DFT results

At the vdW-DF-cx level, TaMo (Pm-3m) (remark: without LO-TO splitting) shows a highest optical phonon frequency at Γ of 226 cm^-1. According to DFT (PBEsol), ZrAu₂ (I4/mmm, no. 139) has a density of electronic states g(E) within roughly 0.2 eV on either side of the Fermi level of 0.563 states/eV per atom and an average band velocity magnitude at E_F of 2.534 10⁵ m/s. According to DFT (PBEsol), InGaAl2O6 (R3) (R3 order with 75% unlike pairs) has an atomic volume of 9.8 Å³ per atom. At the DFT (PBEsol) level, In₂Ga₃P₂As₃ (Imm2, no. 44) (pressure: 2 GPa) shows a directional harmonic mean hole mass ⟨1/m_h*⟩⁻¹ of 0.089 m_e. According to DFT (PBE), NaTlZn2F6 (Pmm2) (at 7.5 GPa) has a CBM effective mass of 0.58 m_e. According to PBE+D3(BJ), chromium(II) bromide (CrBr₂) (P3̄m1, no. 164) has a formation energy per atom of -0.82 eV per atom. When CrBr2 (monoclinic, C2/m) is measured, the formation enthalpy is -302.1 kJ/mol (298 K). At the DFT (PBEsol) level, Mg₂LaNi₉ (R3̄m, no. 166) shows a formation energy per atom of -0.24 eV per atom. According to r2SCAN+rVV10, CdSnS₂ (R3m, no. 160) (+1.5% axial strain along [11̄00] at fixed cross-section) has a directional harmonic mean hole mass ⟨1/m_h*⟩⁻¹ of 0.531 m_e, an E(ε) − E(0) of 0.702 meV per atom and a uniaxial stress (tension positive) of 0.746 GPa. At the WC level, VNbC2 (Fd-3m) shows a density of electronic states g(E) within roughly 0.4 eV on either side of the Fermi level of 0.451 states/eV per atom. At the GW (G0W0 from PBE) level, zirconium dioxide (ZrO₂) (P4₂/nmc, no. 137) ((001)-plane biaxial strain: -2.4%) shows a computed minimum direct band gap of 5.887 eV. In experiments on ZrO2 (tetragonal, P42/nmc), the smallest direct gap is 5.87 eV (film, nanostructure, 5 nm layers in Al2O3 nanolaminate, Al2O3 absorption subtracted, optical transmission and reflection). According to DFT (PBEsol), TiNb (Cmmm, no. 65) has a density of electronic states g(E) within roughly 0.2 eV on either side of the Fermi level of 1.629 states/eV per atom, an average band velocity magnitude at E_F of 3.825 10⁵ m/s and a ΔE (vs. P3m1 phase) of -129.1 meV per atom. At the DFT (PBEsol) level, Sn₂GeTe₃ (P3̄m1, no. 164) shows a lattice parameter along the a axis of 4.323 Å, a cell parameter along the c axis of 10.85 Å, a ρ of 6.555 g/cm³, a mean nearest-neighbour distance of 3.056 Å, a min. Te–1NN distance of 2.982 Å and a distance from Te to its farthest first-shell neighbor of 3.137 Å. According to GLLB-SC, Tl₂TeCl₆ (Fm3̄m, no. 225) (-1% [001] uniaxial strain) has a CBM effective mass of 0.50 m_e. According to rigid-ion Morse (force field), zinc metasilicate (ZnSiO₃) (R32, no. 155) (+3% [112̄0] uniaxial strain) has an E(ε) − E(0) of 4.695 meV per atom and a uniaxial stress (tension positive) of 4.914 GPa. At the DFT (PBEsol) level, TaGeSi (Fdd2, no. 43) (+1.5% axial strain along [100] at fixed cross-section) shows a computed E_gap of 0.00 eV. In experiments on unstrained TaGeSi (phase not stated), the band gap is 0 eV (metallic, no gap). According to PBE+U, Eu5Ag19B6 (P6/mmm) has a largest single-site spin moment (m_max) of 6.790 μ_B.